## Co substitution for Ni at the (110) TB in MnP-type NiSi, substitutional at a Ni site 2.9 Å from the GB plane, one solute per 0.68 nm²
r²SCAN results
remark: not checked against measurements
segregation energy from a substitutional site in bulk NiSi (negative if bound): 0.07 eV